Calculated properties

La4BiAsSe2 (No. 10), neutral vacant Se site (Va_Se) (site 1 of 2), cell size N_atoms = 32
functional: DFT (r2SCAN)
average outward movement of the atoms coordinating the defect site: 0.062 angstrom
maximum host-atom displacement: 0.083 angstrom

BaGeOsO6 (No. 149), neutral Cu interstitial defect (Cu_i), cell size N_atoms = 27
functional: PBE0
remark: doubtful: differences from other cells or methods may come from unequal k-meshes, smearings or other settings
maximum site-projected spin moment: 0.988 μB

LaY3N4 (No. 221)
functional: PET-OMat-S (machine-learned potential)
mean atomic volume: 15.8 Å3/atom

MnAu8Cu2(001) slab (No. 12), 12.1 Å slab
functional: DFT (PBEsol)
γ_surf: 1.30 J/m²

AgSbSe3 (No. 12)
functional: DFT (r2SCAN)
minimum nearest-neighbour distance: 2.316 angstrom

PtAgCuAl3 (No. 25), neutral Pt-on-Ag antisite (Pt_Ag), cell size N_atoms = 24
functional: hybrid DFT (HSE06)
average DOS within approximately ±0.4 eV of the Fermi level: 0.340 states/eV per atom

MgHfFe4 (F-43m)
functional: PBEsol+DMFT
largest persistent d-electron local moment in the paramagnet: 1.231 μB
maximum equal-time d-shell moment: 2.114 μB

KBa2BiO5 (No. 71)
functional: MS0
calculated width of the largest electronic gap close to EF: 2.137 eV
calculated HOMO-LUMO energy gap ΔEHL: 2.137 eV

Ag3PtAlGa (No. 6)
functional: WC
average DOS within approximately ±0.4 eV of the Fermi level: 0.278 states/eV per atom

CaZnO2(001) slab (No. 62), 16.0 Å slab
functional: HISS
calculated E_gap: 3.93 eV

Mn2RhGa (No. 216), Ge replacing Ga (Ge_Ga), sublattice concentration 1/8
functional: PET-OMat-S (machine-learned potential)
remark: not the ground state
substitutional energy: 0.01 eV

barium trisulfide(100) slab (No. 41), 6.8 Å slab
functional: HISS
remark: doubtful: it includes the strain energy of another functional's geometry
γ_surf: 0.26 J/m²

PdAu2Sn4 (C2/m), (010) surface, 8.3 Å film
functional: hybrid DFT (HSE06)
calculated E_gap: 0.00 eV

Pt4AgCu5 (No. 123)
functional: DFT (PBEsol)
remark: without LO-TO splitting
highest phonon wavenumber at q = 0 (without LO–TO splitting): 237 cm^-1

Sr6AlGaO2 (No. 225)
functional: DFT (r2SCAN)
bulk modulus B: 43 GPa

CsNiC2N2Cl (No. 139), neutral Ni self-interstitial (Ni_i), cell size N_atoms = 28
functional: DFT (PBEsol)
M_tot per cell: 4.008 μB
maximum site-projected spin moment: 1.390 μB

nickel disulfide(100) slab (No. 58), 4.5 Å slab
functional: DFT-LDA
average DOS within approximately ±0.2 eV of the Fermi level: 0.733 states/eV per atom

MoGeO2 (R-3m), (11-20) surface, 4.2 Å film
functional: BLYP
calculated E_gap: 0.00 eV

Ru3Pt5Al8 (No. 221)
functional: DFT (PBEsol)
remark: doubtful
average DOS within approximately ±0.4 eV of the Fermi level: 0.433 states/eV per atom

RbNa2Bi (No. 59), As replacing Bi (As_Bi), 12.5% As-doped
functional: hybrid DFT (HSE06)
a-axis length: 5.441 angstrom
b-axis lattice constant: 7.231 angstrom
lattice constant c: 7.705 angstrom
⟨dNN⟩ (dopant site, 6-fold coordination): 3.077 angstrom
atomic volume change ΔΩ/Ω0: -2.160 %

MgInVCl6(11-20) slab (No. 149), 12.6 Å slab
functional: DFT (PBEsol)
remark: doubtful: the result may have an error that comes from the set-up or the analysis
maximum site-projected spin moment: 1.901 μB

Hf8NbC6 (No. 12)
functional: DFT (r2SCAN)
average DOS within approximately ±0.4 eV of the Fermi level: 0.446 states/eV per atom

Ti6TaAlC4 (P-6m2), neutral O interstitial, 48-atom cell, from the pure elements
functional: SevenNet-l3i5 (machine-learned potential)
E_form: -4.15 eV

1T-platinum diselenide (No. 164), neutral Pt self-interstitial (Pt_i), 27-atom simulation cell, Se-rich chemical potentials
functional: r²SCAN+D3(BJ)
E_form: 3.24 eV